According to r2SCAN+rVV10, Sn$_{2}$HfSSe$_{5}$ [P3m1, no. 156] has a hole effective mass (harmonic mean over directions) of 0.558 mₑ.
At the PET-OMat-S (machine-learned potential) level, Ta$_{4}$Cr$_{3}$ [I4/mmm, no. 139] shows an E$_{form}$ of -0.03 eV atom⁻¹.